Computed values

## orthorhombic Ir5RhAl6 intermetallic (space group No. 65)
DFT-r2SCAN results
lattice constant a: 4.232 Å
lattice constant b: 12.70 Å
lattice constant c: 5.972 Å

## tetragonal CZTS (Cu2ZnSnS4) (space group No. 121), Hf at the Sn position, dopant: Hf, 20%
BLYP results
theoretical widest gap near the Fermi level: 0.534 eV
theoretical gap between filled and empty levels: 0.534 eV

## tetragonal Zn2SrGeSi (space group No. 107), neutral Si-site vacancy, 25 atoms/cell
optB88-vdW results
density of states within about 0.4 eV of the Fermi level: 0.242 states/eV per atom

## monoclinic scandium indium gallium nitride (ScInGaN3) (space group No. 9), neutral In-site vacancy, 36-atom supercell, elemental reference states
DFT-PBEsol results
formation energy: 6.43 eV

## tetragonal Ba2Zn intermetallic (space group No. 140), (101) surface plane, 11.0 Å slab
DFT-r2SCAN results
density of states within about 0.2 eV of the Fermi level: 1.415 states/eV per atom

## Fe3Co2Pt4Ni (space group Pmm2), (110) surface, 4.3 Å film
DFT-HSE06 results
density of states within about 0.2 eV of the Fermi level: 0.275 states/eV per atom
spin polarisation near the Fermi level: 9.40 %
largest spin moment on one atom: 3.515 μB

## Pb2CdSe3 (space group P-3m1), (10-10) surface, 10.9 Å film
DFT-PBEsol results
surface energy: 0.45 J/m2

## monoclinic CdSr2TeO6(010) slab (space group No. 12), 8.6 Å slab
DFT-r2SCAN results
ionization potential: 6.28 eV

## monoclinic yttrium disilicate (Y2Si2O7) (space group No. 11), W at the Y position, 1/8 substitution
DFT-r2SCAN results
remark: doubtful: two programs disagree under PBEsol
largest spin moment on one atom: 1.743 μB

## tetragonal Co3GaAl2 intermetallic (space group No. 123)
DFT-r2SCAN results
lattice constant a: 2.832 Å
lattice constant c: 8.480 Å

## orthorhombic CdCu2SiO4 (space group No. 31)
DFT-r2SCAN results
theoretical band gap: 0.00 eV

## trigonal V2Ti4C3N3 (space group No. 156), neutral C antisite on the N site (site 3 of 3), 48-atom supercell, elemental reference states
PET-OMat-S (machine-learned potential) results
formation energy: 1.40 eV